Calculated properties

* LaNi7O12 (Im-3): hybrid DFT (HSE06) net moment 0.35 μB per atom
* HgZnSe2 (Cm), -0.75% uniaxial strain along [11-20]: Stillinger-Weber (force field) volume 25.2 Å³ per atom
* CdRhF6 (R-3): DFT (PBEsol) density of states within about 0.2 eV of the Fermi level 0.843 states/eV per atom, spin polarisation near the Fermi level -97.14 %, largest spin moment on one atom 0.524 μB
* NbMoAlC (P-3m1): DFT (r2SCAN) density 6.825 g/cm³, mean distance to the nearest neighbour 2.302 Å, lattice constant a 3.063 Å, lattice constant c 13.65 Å, mean distance from the Al site to its 12 nearest neighbours 2.939 Å